[ωB97X-D3(BJ)] gaseous N2H4, name: hydrazine: Hirshfeld charge per NH2 group = 0.00 e